| Crystal | Case | Functional | Remark | O–H bond length [angstrom] | O–Hf bond length [angstrom] | Length of the O-Hf bond to the adsorbed species [angstrom] |
|---|---|---|---|---|---|---|
| amorphous HfO2 with 6.7 OH per nm² | surface O atom (bonded to H and Hf, and to Hf of the adsorbate; 0.1 Å above the adsorbate-free surface's top heavy atom) beside reacted Hf(NEtMe)4 (turned into C12H33HfN4 (with H from the slab, on O)), coverage 0.42 per nm² | r²SCAN+rVV10 | one small patch, and a learned potential made the glass; other products may be lower | 0.96 | 2.10 | 2.29 |